{"formula": "Zn2PI", "sg": "R3m", "case": "sheet, 2 layers", "xc": "rev-vdW-DF2", "CBM effective mass [mₑ]": 0.17}
{"formula": "monoclinic Sc2In3AlN6", "sg": "C2/m", "xc": "r²SCAN", "CBM effective mass [mₑ]": 0.23}
{"formula": "orthorhombic GeS", "sg": "Pnma", "xc": "optB88-vdW", "remark": "doubtful", "CBM effective mass [mₑ]": 0.32}
{"formula": "rhombohedral CdSnS2", "sg": "R3m", "xc": "revTPSS", "CBM effective mass [mₑ]": 0.42}
{"formula": "α-As2Te3", "case": "atomically thin sheet, layer number N = 1", "xc": "r²SCAN+D3(BJ)", "CBM effective mass [mₑ]": 0.13}
{"formula": "monoclinic InAl3AsPSb2", "sg": "Cm", "xc": "AM05", "CBM effective mass [mₑ]": 0.27}
{"formula": "GeSe", "case": "atomically thin sheet", "xc": "r²SCAN", "CBM effective mass [mₑ]": 0.18}
{"formula": "cubic Yb4S3O", "sg": "Pm-3m", "xc": "revTPSS", "CBM effective mass [mₑ]": 0.35}
{"formula": "SnPtS4", "case": "atomically thin sheet", "xc": "GGA-PBEsol", "CBM effective mass [mₑ]": 0.52}
{"formula": "orthorhombic BiSbS2I2", "sg": "Pmn21", "case": "atomically thin sheet, layer number N = 1", "xc": "PBE+D3", "CBM effective mass [mₑ]": 0.26}
{"formula": "triclinic Ge2SnSiO8", "sg": "P1", "xc": "GGA-PBEsol", "CBM effective mass [mₑ]": 0.58}
{"formula": "monoclinic WMoS2Se2", "sg": "Cm", "case": "atomically thin sheet, layer number N = 1", "xc": "PBE+D3(BJ)", "remark": "doubtful", "CBM effective mass [mₑ]": 0.58}
{"formula": "K4SnSiO6", "sg": "P21/m", "xc": "GGA-PBEsol", "CBM effective mass [mₑ]": 0.44}
{"formula": "β-ZrNCl", "xc": "LDA", "CBM effective mass [mₑ]": 0.88}
{"formula": "triclinic CdIn2Se3S", "sg": "P1", "xc": "rSCAN", "CBM effective mass [mₑ]": 0.16}
{"formula": "monoclinic Sc2TiSiO7", "sg": "Cm", "xc": "LDA", "remark": "doubtful", "CBM effective mass [mₑ]": 3.61}
{"formula": "Ag2Al2SeS3", "sg": "C2", "xc": "LDA", "CBM effective mass [mₑ]": 0.18}
{"formula": "monoclinic Sn2GeSiC2N8", "sg": "Pm", "xc": "LAK", "remark": "doubtful", "CBM effective mass [mₑ]": 0.44}
{"formula": "rhombohedral Cd2Zn2TeSe3", "sg": "R3m", "xc": "LDA", "CBM effective mass [mₑ]": 0.06}
{"formula": "monoclinic SnGeSeTe", "sg": "Pm", "case": "atomically thin sheet, layer number N = 1", "xc": "GGA-PBE", "remark": "doubtful", "CBM effective mass [mₑ]": 1.40}
{"formula": "orthorhombic ordered AgCl0.6Br0.4", "sg": "Immm", "xc": "GGA-PBEsol", "CBM effective mass [mₑ]": 0.22}
{"formula": "rhombohedral Al2CS", "sg": "R3m", "xc": "r²SCAN", "CBM effective mass [mₑ]": 0.33}
{"formula": "FeOCl-type ZrNI", "xc": "r²SCAN+D3(BJ)", "CBM effective mass [mₑ]": 0.45}
{"formula": "orthorhombic In2Al5GaAs8", "sg": "Imm2", "xc": "r²SCAN", "CBM effective mass [mₑ]": 0.14}
{"formula": "Sn2Pt2S7Se", "sg": "Cm", "case": "sheet, 1 layer", "xc": "r²SCAN+D3(BJ)", "CBM effective mass [mₑ]": 0.61}
{"formula": "rhombohedral Al3GaSbAs3", "sg": "R3m", "xc": "GGA-PBEsol", "CBM effective mass [mₑ]": 0.09}
{"formula": "monoclinic Sr4Ca4Sn3Ge", "sg": "Pm", "xc": "GGA-PBEsol", "remark": "doubtful: the gap is so narrow that the bands may be inverted", "CBM effective mass [mₑ]": 0.21}
{"formula": "monoclinic Mg2ZnCd3O6", "sg": "Cm", "xc": "GGA-PBE", "CBM effective mass [mₑ]": 0.17}
{"formula": "CdMnBr3Cl", "case": "atomically thin sheet", "xc": "GGA-PBEsol", "CBM effective mass [mₑ]": 0.74}
{"formula": "monoclinic ordered Sc0.6Ga0.4N", "sg": "C2/m", "xc": "GGA-PBE", "CBM effective mass [mₑ]": 0.48}
{"formula": "monoclinic InGaAlN3", "sg": "P21", "xc": "GGA-PBEsol", "CBM effective mass [mₑ]": 0.18}
{"formula": "rhombohedral ScInAl2O6", "sg": "R3", "xc": "GGA-PBEsol", "CBM effective mass [mₑ]": 0.41}